| Compound | System | Functional | Remark | ²⁹Si Fermi contact term [MHz] | ²⁹Si anisotropic hyperfine parameter b (with A∥ = a + 2b) [MHz] |
|---|---|---|---|---|---|
| Si | interstitial osmium atom (Osᵢ), charge +1, spin 1/2, about D2d symmetry, nucleus: Si with 4 Si at 2.36 to 2.38 Å and 1 Os at 2.75 Å, 2.75 Å from the atom with the most spin, mean of 2 alike | PBEsol on HSE06 geometries | sensitive to the k-mesh; rough, as it's sensitive to the k-mesh; the isotropic part lacks core polarization | 4.72 | -1.59 |